Simulation summary

Si$_2$H$_6$* dissociation into SiH$_3$SiH$_2$* and H* on Si-terminated TaSi$_2$(10$\bar{1}$2) with 7.9 preadsorbed Br atoms per nm², in-plane cell area 1.53 nm² / harmonic transition-state theory on optB88-vdW//rev-vdW-DF2 (remark: the same calculation in rev-vdW-DF2 missed its lab check on clean surfaces' barriers; the layer has a lower arrangement that the search missed; the saddle has no imaginary mode on a rigid slab; the surface itself rearranges; the layer rearranges into a higher form than its reference, and a lower one may exist; may include a further rebuilding of the surface; DFT didn't follow the whole path) / log10(s$_r$) at 300 °C, with s$_r$ the reactive sticking coefficient without blocking by the layer -11.4
H abstraction from adsorbed Ru(acac)2(CO)$_2$, giving Ru(CH$_3$C(O)CHC(CH$_2$)O)(acac)(CO)$_2$* and H*, on ruthenium(0001) bearing a NH precoverage of 3.8 nm⁻², 1.59 nm² cell, acac: acetylacetonate / harmonic transition-state theory on rev-vdW-DF2 (remark: this method missed its lab check on clean surfaces' barriers; any barrier to entering the layer is left out; may be too fast, as any rise to the separated fragments isn't counted) / log10(s$_r$) at 300 °C, with s$_r$ the reactive sticking coefficient without blocking by the layer 0.0
SiCl$_4$* → SiCl$_3$* + Cl* on O-precovered, Si-terminated tetragonal WSi$_2$(112) (2.4 O/nm²), in-plane cell area 1.24 nm² / harmonic transition-state theory on r2SCAN+rVV10//rev-vdW-DF2 (remark: the same calculation in rev-vdW-DF2 missed its lab check on clean surfaces' barriers; the layer has a lower arrangement that the search missed; counts from the reactant's rearranged layer; the top may be too high, as its layer is in a higher form than the reactant's) / log10(s$_r$) at 300 °C, with s$_r$ the reactive sticking coefficient without blocking by the layer -8.3
Ni(CH$_2$CHCH$_2$)$_2$* → Ni(CH$_2$CHCH$_2$)(CH$_2$CHCH)* + H* on the Ni-terminated (100) surface of δ-Ni$_2$Si (b < a < c setting) with 2.9 CH$_2$CHCH$_2$/nm² preadsorbed, in-plane cell area 1.05 nm² / harmonic transition-state theory on RPBE//rev-vdW-DF2 (remark: the layer rearranges into a higher form than its reference, and a lower one may exist; may be too fast, as any rise to the separated fragments isn't counted) / log10(s$_r$) at 300 °C, with s$_r$ the reactive sticking coefficient without blocking by the layer -26.2
dissociation of adsorbed RhCl(CO)$_2$ into adsorbed Rh(CO)$_2$ and Cl on CH$_3$-precovered Rh(211) (7.5 CH$_3$ per nm²), in-plane cell area 1.07 nm² / harmonic transition-state theory on rev-vdW-DF2 (remark: this method missed its lab check on clean surfaces' barriers; the barrier may be too high, as the path starts above the reactants' lowest state; the saddle has no imaginary mode on a rigid slab; may be too fast, as any rise to the separated fragments isn't counted) / log10(s$_r$) at 300 °C, with s$_r$ the reactive sticking coefficient without blocking by the layer 0.0
Si$_2$H$_6$* → SiH$_3$SiH$_2$* + H* on Cl-precovered, Si-terminated tetragonal MoSi$_2$(112) (4.8 Cl/nm²), in-plane cell area 1.24 nm² / harmonic transition-state theory on rev-vdW-DF2 (remark: this method missed its lab check on clean surfaces' barriers; the surface itself rearranges; the layer rearranges into a higher form than its reference, and a lower one may exist; any barrier to entering the layer is left out; only an estimate, as no saddle converged) / log10(s$_r$) at 300 °C, with s$_r$ the reactive sticking coefficient without blocking by the layer -4.7
CH$_3$CH$_2$I* → CH$_3$CHI* + H* on Mo(110) already carrying 10.7 × 10¹⁴ F adatoms/cm², in-plane cell area 1.12 nm² / harmonic transition-state theory on r2SCAN+rVV10//rev-vdW-DF2 (remark: the same calculation in rev-vdW-DF2 missed its lab check on clean surfaces' barriers; the layer has a lower arrangement that the search missed; the layer rearranges into a higher form than its reference, and a lower one may exist; any barrier to entering the layer is left out) / log10(s$_r$) at 300 °C, with s$_r$ the reactive sticking coefficient without blocking by the layer -4.5
the reaction Si3H8* → SiH3SiH2* + SiH3* on Si-terminated NiSi2(111) precovered with 15.6 Si per nm², 1.15 nm² cell / harmonic transition-state theory on RPBE//rev-vdW-DF2 / log10 of the reactive sticking coefficient at 300 °C -18.6
elementary step Al(iPr-MeAMD)(CH$_3$)$_2$* → Al(CH$_3$)$_2$* + iPr-MeAMD* over NiAl(110) with mixed Al/Ni termination, iPr-amd: N,N'-diisopropylacetamidinate / harmonic transition-state theory on rev-vdW-DF2 (remark: this method missed its lab check on barriers) / log10 of the reactive sticking coefficient at 300 °C -1.7
dissociation of adsorbed SiH$_3$N(CH$_3$)$_2$ into adsorbed SiH$_2$N(CH$_3$)$_2$ and adsorbed H on the Si-terminated (011) surface of PtSi (b < a < c setting) precovered with 5.1 F per nm², in-plane cell area 1.58 nm² / harmonic transition-state theory on optB88-vdW//rev-vdW-DF2 (remark: the same calculation in rev-vdW-DF2 missed its lab check on clean surfaces' barriers; the surface itself rearranges; the layer rearranges into a higher form than its reference, and a lower one may exist; any barrier to entering the layer is left out; DFT didn't follow the whole path; may be too fast, as any rise to the separated fragments isn't counted) / log10(s$_r$) at 300 °C, with s$_r$ the reactive sticking coefficient without blocking by the layer -3.2
HCHO* dissociation to HCO* and H* on the Ir(111) surface with 1.9 preadsorbed EtCp ligands per nm², in-plane cell area 1.61 nm² / harmonic transition-state theory on r2SCAN+rVV10//rev-vdW-DF2 (remark: the same calculation in rev-vdW-DF2 missed its lab check on clean surfaces' barriers; any barrier to entering the layer is left out; the saddle is mainly another motion than the bond's breaking) / log10(s$_r$) at 300 °C, with s$_r$ the reactive sticking coefficient without blocking by the layer 0.0
CuI* → Cu* + I* on Al-terminated θ-CuAl$_2$(001) with 15.7 Al/nm² preadsorbed, in-plane cell area 1.46 nm² / harmonic transition-state theory on optB88-vdW//rev-vdW-DF2 (remark: the same calculation in rev-vdW-DF2 missed its lab check on clean surfaces' barriers; the surface itself rearranges) / log10 of the reactive sticking coefficient at 300 °C 0.0
reaction Ti(C6H6)2* → Ti(C6H6)* + C6H6* on Si-terminated C54-TiSi2(111) precovered with 1.7 C6H6 per nm², in-plane cell area 1.82 nm² / harmonic transition-state theory on r2SCAN+rVV10//rev-vdW-DF2 (remark: the same calculation in rev-vdW-DF2 missed its lab check on clean surfaces' barriers; the path may rise further; any barrier to entering the layer is left out; only an estimate, as no saddle converged; may be too fast, as any rise to the separated fragments isn't counted) / log10(s$_r$) at 300 °C, with s$_r$ the reactive sticking coefficient without blocking by the layer -0.5
Mo(PF$_3$)$_6$* → Mo(PF$_3$)$_5$* + PF$_3$* on Si-terminated Mo$_3$Si(110) / harmonic transition-state theory on rev-vdW-DF2 (remark: this method missed its lab check on barriers) / log10 of the reactive sticking coefficient at 300 °C -12.1
the reaction Al(CH3)2Cl* → Al(CH3)2* + Cl* on Al-terminated Al3Ta(110) precovered with 8.6 CH3O per nm², 1.4 nm² cell / harmonic transition-state theory on RPBE//rev-vdW-DF2 (remark: the layer has a lower arrangement that the search missed; the saddle has no imaginary mode on a rigid slab; the surface itself rearranges; the layer rearranges into a higher form than its reference, and a lower one may exist; may be too fast, as any rise to the separated fragments isn't counted) / log10(s$_r$) at 300 °C, with s$_r$ the reactive sticking coefficient without blocking by the layer -43.8
bond scission Si$_3$H$_8$* → SiH$_3$SiH$_2$SiH$_2$* + H* on Ru/Si-terminated CsCl-structure RuSi(110) bearing 2.1 coadsorbed trimethylenemethane per nm², 0.97 nm² cell, tmm: trimethylenemethane / harmonic transition-state theory on RPBE//rev-vdW-DF2 / log10(s$_r$) at 300 °C, with s$_r$ the reactive sticking coefficient without blocking by the layer -6.0